Simulation summary

We ran HSE06 hybrid DFT on orthorhombic ordered Hf0.75Zr0.25N [Pmm2] and found that its theoretical band gap is 0.00 eV. When cubic NiCuTe [F-43m] ((001) biaxial strain, ε = -1%) is calculated with DFT (PBEsol), the theoretical band gap is 0.00 eV. We ran DD-RSH-CAM on ZnTe [F-43m] (+2.4% uniaxial strain along [001]) and found that its theoretical band gap is 2.32 eV. As measured, unstrained ZnTe (zincblende, F-43m) has a band gap of 2.3 eV. When tetragonal PtPd2Cd [P4/mmm] (with the lattice vectors of PtPd2In) is calculated with HSE06 hybrid DFT, the theoretical band gap is 0.00 eV. When BaIrGe [P4/nmm] (+1.5% biaxial strain in the (001) plane) is calculated with HLE17, the theoretical band gap is 0.00 eV. We ran r2SCAN meta-GGA on tetragonal Al4PAs2Sb [P-4m2] (with the lattice vectors of Ga4PAs2Sb) and found that its theoretical band gap is 1.33 eV. When AgCuCdSnSe2S2 [P1] is calculated with DFT-LDA (remark: doubtful: the gap is so narrow that the bands may be crossed or inverted), the theoretical band gap is 0.03 eV. We ran r2SCANh+SOC on Pb2CdSn2S5 [R-3m] and found that its theoretical band gap is 0.54 eV. When RbIrS2 [R3m] is calculated with DFT (PBEsol), the theoretical band gap is 1.16 eV. We ran HISS on monoclinic Na2LiAg2AuC6 [C2] and found that its theoretical band gap is 3.52 eV. When high-temperature Ru2Ge3 (6 GPa) is calculated with MN12-SX, the theoretical band gap is 1.24 eV. Measurements on Ru2Ge3 (tetragonal (high-temperature), P-4c2) at ambient pressure find a band gap of 0.34 eV (high-temperature phase, from resistivity, resistivity vs temperature). We ran DFT-LDA on tetragonal Sc3NiCu2 [P4/mmm] and found that its theoretical band gap is 0.00 eV. We ran HSE06 hybrid DFT on Al8C2S7O [Cm] and found that its theoretical band gap is 3.09 eV. We ran MN12-SX on ScIrCoAl [F-43m] (remark: doubtful) and found that its theoretical band gap is 0.32 eV. We ran HSE06 hybrid DFT on monoclinic InAl3AsSb3 [Cm] ((001) biaxial strain, ε = +2%) and found that its theoretical band gap is 0.88 eV. When trigonal Ga3AsSb2 [P3m1] (2 GPa) is calculated with HISS+SOC (remark: doubtful), the theoretical band gap is 0.20 eV. We ran SOGGA on SrMn2Bi2 [I4/mmm] (at 0.5 GPa) and found that its theoretical band gap is 0.00 eV. When hexagonal B6P5N [P-62m] is calculated with HSE06 hybrid DFT, the theoretical band gap is 0.86 eV. We ran DFT-LDA on InS [R-3m] (+4.5% shear strain between [11-20] and [0001]) and found that its theoretical band gap is 0.62 eV. In the lab, unstrained InS (β, orthorhombic, Pnnm) shows a band gap of 2.07 eV (indirect). We ran evGW0@r2SCAN on tetragonal ordered Cd0.5Hg0.5S [I-42d] and found that its theoretical band gap is 1.12 eV. When tetragonal Ga5N2As3 [I-4m2] is calculated with HSE06 hybrid DFT, the theoretical band gap is 0.77 eV. We ran HSE12s+SOC on tetragonal Mo3Ru [P4/mmm] (with the lattice vectors of Ta3Ru) and found that its theoretical band gap is 0.00 eV. Experiment gives unstrained Mo3Ru (phase not stated) a band gap of 0 eV (a metal, no gap). When orthorhombic MoNi [Pmma] (with the lattice vectors of MoIr) is calculated with DFT-LDA, the theoretical band gap is 0.00 eV. When monoclinic Mg2ScWO6 [C2/m] is calculated with HSE12+SOC, the theoretical band gap is 0.00 eV.